Compound	System	Functional	Widest angle at scandium between Sc–Cl and Sc–O bonds [deg]
gaseous ScCl3(thf)⁻	doublet, anion of: trichloro(tetrahydrofuran)scandium	ωB97X-D3(BJ)	134